- LiCa₂NSe (P4/mmm, no. 123), point defect C_{N}, 1/8 substitution: r2SCAN+rVV10 net spin moment of the cell 1 μB, largest spin moment on one atom 0.527 μB
- Ba₂ScPd₄Sb₃ (P4̄m2, no. 115), point defect Vac_{Ba}⁰, 30-atom simulation cell, with respect to the elemental phases: optB88-vdW (remark: doubtful: it includes the strain energy of another functional's geometry) defect formation energy 3.1 eV
- Pd2Ni (I4/mmm), (100) surface, 4.1 Å film: GGA-PBEsol density of states within about 0.2 eV of the Fermi level 1.750 states/eV per atom, spin polarisation near the Fermi level -68.22 %, largest spin moment on one atom 1.056 μB
- stannite Cu₂ZnGeTe₄, point defect Mn_{Ge}, 1/4 substitution: HISS (remark: doubtful: the moment doesn't fit the electron count, so bands are partly filled on this k-mesh) computed widest gap near the Fermi level 0.270 eV, computed gap between filled and empty levels 0.000 eV, net spin moment of the cell 3.75 μB, largest spin moment on one atom 4.562 μB
- TiS (P6̄m2, no. 187), point defect Cl_{S}, 1/27 substitution: HSE06 (remark: doubtful: it includes the strain energy of another functional's geometry) substitution energy 1.7 eV
- ecandrewsite (ZnTiO₃), (101̄1) face, thickness t = 16.7 Å: rigid-ion Morse (force field) surface energy 1.7 J/m²
- Ti₃CoS₆ (R3̄, no. 148), (112̄0) face, thickness t = 5.7 Å: SevenNet-0 (machine-learned potential) surface energy 0.5 J/m²
- Cr₂Pd₅Pt (I4/mmm, no. 139): LDA (remark: not the ground state) net moment 0.6 μB per atom
- Ti2NbCo (Cmmm): GGA-PBEsol lattice constant a 4.242 Å, lattice constant b 4.250 Å, lattice constant c 6.549 Å, density 6.964 g/cm³, mean distance to the nearest neighbour 2.623 Å, mean distance from Co to its 8 nearest neighbours 2.565 Å
- HfIrAl₂ (Cmcm, no. 63), (010) face, thickness t = 19.1 Å: r2SCAN+SOC density of states within about 0.2 eV of the Fermi level 0.328 states/eV per atom
- Au₁₃Ag₃ (Amm2, no. 38), point defect Ag_{Au}⁰ (site 7 of 7), supercell of 32 atoms, under gold-rich conditions: r2SCAN+rVV10 (remark: doubtful: it includes the strain energy of another functional's geometry) defect formation energy 0.1 eV
- CsLi2BiBr6 (R-3), Pd substituting for Li, 1 in 6: PET-OMat-S (machine-learned potential) substitution energy 3.5 eV
- LaIrSbO6 (P312), F substituting for O, 1 in 18: HSE06 net spin moment of the cell 2 μB, largest spin moment on one atom 0.674 μB
- ScAgZn₂ (Fm3̄m, no. 225), point defect Vac_{Sc}⁰, calculated in a cell of 32 atoms: HSE06 density of states within about 0.4 eV of the Fermi level 0.350 states/eV per atom
- Be₂GeSiP₄ (I4̄, no. 82), point defect Sb_{P}, 1/16 substitution: GLLB-SC computed widest gap near the Fermi level 1.101 eV, computed gap between filled and empty levels 1.101 eV
- ordered Zr₀.₅Ti₀.₅Te₂ (P2/m, no. 10): HSE03 density of states within about 0.4 eV of the Fermi level 0.292 states/eV per atom
- Hf₄MoGe₃ (I4/mcm, no. 140), (101) face, thickness t = 9.3 Å: GGA-PBEsol density of states within about 0.2 eV of the Fermi level 0.725 states/eV per atom
- Pd₈SbSe₂ (C2/m, no. 12), (100) face, thickness t = 13.9 Å: LDA density of states within about 0.2 eV of the Fermi level 0.490 states/eV per atom
- Ti₃TaIn₂ (P4/mmm, no. 123), (110) face, thickness t = 4.6 Å: WC (remark: doubtful: it includes the strain energy of another functional's geometry) surface energy 1.8 J/m²
- CaSb₂F₁₂ (C2, no. 5): LDA mean electron mass 0.83 electron masses
- ordered AlAs₀.₄Sb₀.₆ (Cm, no. 8): HSE06 computed band gap 1.6 eV
- ilmenite-type CuVO₃ (R3̄, no. 148), point defect Te_{V}, 1/8 substitution: HSE06 computed widest gap near the Fermi level 0.864 eV, computed gap between filled and empty levels 0.000 eV
- RuO₃ (P6₃22, no. 182), (112̄0) face, thickness t = 9.4 Å: HSE06 computed band gap 0.0 eV
- PtS₂ (Fd3̄m, no. 227), (001) face, thickness t = 12.5 Å: HISS+SOC electron affinity 5.2 eV
- MgAg₂Cu (I4̄m2, no. 119): EAM (force field) shear modulus (Hill average) 24.67 GPa, Young's modulus (Hill average) 68.40 GPa, elastic constant C11 112.2 GPa, elastic constant C12 97.12 GPa, elastic constant C13 90.67 GPa, elastic constant C33 119.7 GPa
- GaSF (Pnnm), sheet, 1 layer: HISS computed band gap 5.7 eV
- Li₂ZrO₃ (Cmmm, no. 65), (010) face, thickness t = 14.2 Å: vdW-DF-cx ionization potential 5.9 eV
- ScAgAs2, (101) film, about 11 Å thick (on the ordered crystal's own axes): HSE06 work function 3.4 eV
- HfTa2Al2 (P4/mbm), (101) surface, 10.8 Å film: rMS-RPBEl work function 3.7 eV
- YWN3 (R3c), Se substituting for N, 1 in 24: GGA-PBEsol net spin moment of the cell 0.920 μB, largest spin moment on one atom 0.133 μB
- VAu3 (P4/nmm), (110) surface, 11.0 Å film: GGA-PBEsol mean distance to the nearest neighbour 2.650 Å, distance between the film's outermost nuclei 8.907 Å, shortest distance between two atoms 2.321 Å
- K5H4F (Immm), (100) surface, 7.8 Å film: HSE06 electron affinity 0.7 eV